Calculated properties

polar Pca2₁ phase of HfO2 with 3.12 cat.% Sr and compensating vacancies on 1.56% of O sites, (111) film at 0% biaxial strain, one quasi-random Hf31SrO63 cell by r²SCAN+rVV10 (remark: not checked against measurements) => mean static dielectric constant at fixed strain 21.0, out-of-plane static dielectric constant at fixed strain 21.4, ⟨ε∞⟩ 4.68, long-axis (a) static dielectric constant, strain-clamped 18.9, static dielectric constant along b at fixed strain 22.2, polar-axis (c) static dielectric constant, strain-clamped 22.0
polar orthorhombic (Pca21) Hf0.5Zr0.5O2 with La on 3.12% of the cation sites and Ta on 3.12% of the cation sites, stress-free, one quasi-random Hf15Zr15LaTaO64 cell by r²SCAN+rVV10 => mean static dielectric constant at fixed strain 23.8, long-axis (a) static dielectric constant, strain-clamped 20.7, static dielectric constant along b at fixed strain 25.9, polar-axis (c) static dielectric constant, strain-clamped 24.8
a (111) superlattice of perovskite SrTiO3 and SrHfO3, 1 and 1 cation planes in turn, stress-free, space group P21/c, pseudocubic axes a ≤ b ≤ c, single domain at 0 K and fixed strain by r²SCAN+rVV10 with PBEsol's Born charges and ε∞ (remark: this method missed its lab check; omits the quantum motion that keeps real SrTiO3 non-polar) => average static dielectric constant 52.7, out-of-plane static dielectric constant 48.0, static εr (E ∥ a) 52.7, static permittivity in the b direction 52.7, static dielectric constant along c 52.7
TiO2 in the anatase structure with Ti-site substitution of 1 Hf per 8 f.u., (001) film at 0% biaxial strain, space group P-42m, the ideal anatase cell's axes a ≤ b, single domain at 0 K and fixed strain by DFT (PBEsol) (remark: the same calculation in r2SCAN+rVV10 missed its lab check) => average static dielectric constant 65.9, static k value in the film thickness direction 26.6, static εr (E ∥ a) 85.5, static permittivity in the b direction 85.5, static dielectric constant along c 26.6
P21/c HfO2 with 12.5% of the cations replaced by Lu, charge-balanced by O vacancies at 3.12% site concentration, stress-free, one quasi-random Hf28Lu4O62 cell by DFT-LDA => mean static dielectric constant at fixed strain 16.6, smallest principal value of εr^S (static) 14.1, middle principal static relative permittivity at fixed strain 17.0, highest principal static relative permittivity at constant strain 18.5
polar Pca2₁ phase of ZrO2 with 3.12 cat.% Ca and compensating vacancies on 1.56% of O sites, (111) film at +2% biaxial strain, one quasi-random Zr31CaO63 cell by r²SCAN+rVV10 (remark: not checked against measurements) => mean static dielectric constant at fixed strain 28.2, out-of-plane static dielectric constant at fixed strain 28.1, ⟨ε∞⟩ 4.97, long-axis (a) static dielectric constant, strain-clamped 22.5, static dielectric constant along b at fixed strain 29.5, polar-axis (c) static dielectric constant, strain-clamped 32.5
P21/c Hf0.5Zr0.5O2 with 6.25% of the cations replaced by Sr, charge-balanced by O vacancies at 3.12% site concentration, clamped to the polar phase's (001) plane at 0% biaxial strain, in its own lowest orientation, one quasi-random Hf15Zr15Sr2O62 cell by r²SCAN+rVV10 (remark: not checked against measurements) => mean static dielectric constant at fixed strain 18.6, static relative permittivity perpendicular to the film plane, strain held fixed, long axis along the normal and twofold axis lying in the plane 16.0, ⟨ε∞⟩ 4.65, smallest principal value of εr^S (static) 15.5, middle principal static relative permittivity at fixed strain 20.0, highest principal static relative permittivity at constant strain 20.1
rutile cell of 8 TiO2 formula units in which 1 In and 1 V occupy Ti sites, lowest arrangement found, stress-free, space group P1, the ideal rutile cell's axes a ≤ b, single domain at 0 K and fixed strain by DFT (PBEsol) (remark: the same calculation in r2SCAN+rVV10 missed its lab check; the cell is polar, so this may be a frozen ferroelectric's response; undoped rutile TiO2 comes out much too soft) => average static dielectric constant 63.2, static εr (E ∥ a) 59.8, static permittivity in the b direction 58.7, static dielectric constant along c 71.2
P21/c HfO2 with 12.5% of the cations replaced by In, charge-balanced by O vacancies at 3.12% site concentration, stress-free, one quasi-random Hf28In4O62 cell by DFT-LDA => mean static dielectric constant at fixed strain 16.8, smallest principal value of εr^S (static) 14.5, middle principal static relative permittivity at fixed strain 17.0, highest principal static relative permittivity at constant strain 18.9
P42/nmc HfO2 containing 6.25 cation% Y, compensating O vacancies on 1.56% and further uncompensated O vacancies on 1.56% of the O sites, stress-free, one quasi-random Hf30Y2O62 cell by hybrid DFT (HSE06) (remark: the same calculation in r2SCAN+rVV10 missed its lab check; the tetragonal cell is distorted, and is tetragonal only on average) => mean static dielectric constant at fixed strain 31.5, smallest principal value of εr^S (static) 20.9, middle principal static relative permittivity at fixed strain 30.7, highest principal static relative permittivity at constant strain 43.0
tetragonal (P42/nmc) HfO2 with Al on 12.5% of the cation sites, Si on 6.25% of the cation sites and compensating vacancies on 3.12% of the O sites, stress-free, one quasi-random Hf26Al4Si2O62 cell by DFT-LDA (remark: the same calculation in r2SCAN+rVV10 missed its lab check; the tetragonal cell is distorted, and is tetragonal only on average) => mean static dielectric constant at fixed strain 26.9, smallest principal value of εr^S (static) 21.2, middle principal static relative permittivity at fixed strain 26.4, highest principal static relative permittivity at constant strain 33.1
TiO2 (rutile), (101) film strained 50% of the way to the lattice of MoO2, space group P1, the ideal rutile cell's axes, single domain at 0 K and fixed strain by r²SCAN+rVV10 with PBEsol's Born charges and ε∞ (remark: this method missed its lab check; its symmetry isn't settled; undoped rutile TiO2 comes out much too soft) => average static dielectric constant 245, static k value in the film thickness direction 242, static εr (E ∥ a) 165, static permittivity in the b direction 197, static dielectric constant along c 372
vacancy-compensated N-doped Hf0.5Zr0.5O2 (monoclinic, P21/c) with 3.12% N on anion sites and 1.56% vacancies on O sites, clamped to the polar phase's (001) plane at 0% biaxial strain, in its own lowest orientation, one quasi-random Hf16Zr16O61N2 cell by DFT (PBEsol) (remark: not checked against measurements) => mean static dielectric constant at fixed strain 19.3, static relative permittivity perpendicular to the film plane, strain held fixed, long axis along the normal and twofold axis lying in the plane 16.6, ⟨ε∞⟩ 5.23, smallest principal value of εr^S (static) 16.3, middle principal static relative permittivity at fixed strain 20.7, highest principal static relative permittivity at constant strain 21.1
polar Pca2₁ phase of HfO2 with 3.12 cat.% Ni and compensating vacancies on 1.56% of O sites, stress-free, one quasi-random Hf31NiO63 cell by DFT (PBEsol) => mean static dielectric constant at fixed strain 21.9, long-axis (a) static dielectric constant, strain-clamped 19.7, static dielectric constant along b at fixed strain 23.8, polar-axis (c) static dielectric constant, strain-clamped 22.2
Ge-doped tetragonal ZrO2 (P42/nmc) with 25% of the cation sites substituted, stress-free, one quasi-random Zr24Ge8O64 cell by hybrid DFT (HSE06) (remark: the same calculation in r2SCAN+rVV10 missed its lab check; the tetragonal cell is distorted, and is tetragonal only on average) => mean static dielectric constant at fixed strain 30.2, smallest principal value of εr^S (static) 17.9, middle principal static relative permittivity at fixed strain 35.1, highest principal static relative permittivity at constant strain 37.7
ZrO2:Ge (Pca2₁, Ge on 9.38% of cation sites), stress-free, one quasi-random Zr29Ge3O64 cell by DFT-LDA => mean static dielectric constant at fixed strain 29.2, long-axis (a) static dielectric constant, strain-clamped 20.5, static dielectric constant along b at fixed strain 30.5, polar-axis (c) static dielectric constant, strain-clamped 36.7